At the vdW-DF2 level, the (010) facet of SnGeS2 [Cm, No. 8] (7.9 Å film) (remark: doubtful: it includes the strain energy of another functional's geometry) shows a surface energy of 0.17 J/m^2.
When bulk Sn2SbS2I3 (orthorhombic, Cmcm) is measured, the band gap is 1.65 eV. At the rev-vdW-DF2 level, a 2D sheet of Sn2SbS2I3 [Cmc2_1, No. 36] (2 layers) shows a calculated direct gap Eg,dir of 0.955 eV.